First-principles data

[PBEsol in Quantum ESPRESSO on r²SCAN+rVV10 geometries] a shorted capacitor of wurtzite Al0.67Sc0.33N (0001) between Hf-ended HfN(111) electrodes, 8 cation planes thick, ordered alloy with zigzag chains of the rarer cation, rock-salt HfN strained to fit the film, abrupt single-domain model (remark: the same calculation in HSE06 missed its lab check; a band edge is near the Fermi level in r2SCAN+rVV10, so carriers may spill into the film): conduction-band offset from the electrode Fermi level (P away from the interface) = 0.51 eV, n-type SBH (polarization into the interface) = 0.11 eV, hole SBH at the interface on the tail side of the polarization vector = 2.20 eV, hole injection barrier at the electrode to which the polarization points = 2.59 eV
[ωB97M-V//ωB97X-D3(BJ)] gaseous InH3(NMe3), name: trihydrido(trimethylamine)indium: H 1s contribution to the orbital from which the electron is removed in vertical ionisation = 67 %, In 5p contribution to the orbital from which the electron is removed in vertical ionisation = 28 %, root-mean-square radius of the orbital emptied on vertical ionisation = 1.8 Å
[optB88-vdW//rev-vdW-DF2] conversion of adsorbed TaI5 and adsorbed AlH2 into adsorbed TaI4 and adsorbed AlH2I on Al-terminated Al3Ta(110) (remark: the same calculation in rev-vdW-DF2 missed its lab check; a lower minimum lies just before the saddle; further bonds break past the saddle): activation energy Ea (reference: reactants adsorbed separately) = 0.04 eV
[r2SCAN] Cl at the Σ5 (310)[001] symmetric tilt grain boundary in fcc Rh, one solute atom per 0.91 nm² (remark: only its sign was checked against measurements): change in Griffith work of interfacial separation per solute atom (Rice-Wang, negative if embrittling), solute at the energetically preferred site on either fracture surface = -3.84 eV, work of separation with solute minus that without, per area (solute at the most stable site of either fracture surface) = -0.67 J/m^2